[the RPA on the rivals' mixture (on r2SCAN's orbitals)] Li2CaC3 (space group I4/mmm): ΔE_RPA relative to the competing phase mixture = -13 meV per atom
[the RPA on the rivals' mixture (on r2SCAN's orbitals)] tetragonal MoN5Ti4 (space group I4/m, #87): ΔE_RPA relative to the competing phase mixture = 28 meV per atom
[the RPA on the rivals' mixture (on r2SCAN's orbitals)] orthorhombic ordered Hg0.5Cd0.5Se0.5S0.5 (space group I2_12_12_1, #24): ΔE_RPA relative to the competing phase mixture = 47 meV per atom
[the RPA on the rivals' mixture (on r2SCAN's orbitals)] BaPtGaO (space group P4/nmm): ΔE_RPA relative to the competing phase mixture = 49 meV per atom